First-principles data

1. InGaZnO₄ (amorphous, quench rate = 270 K/ps), O atom (bonded to 2 In, 1 Ga and 1 Zn at 1.90 to 2.35 Å), melt-quench model no. 5, without defects: LAK on r²SCAN geometries (remark: such values missed their lab check; a learned potential made the glass) quadrupole coupling C_Q of ¹⁷O 1.86 MHz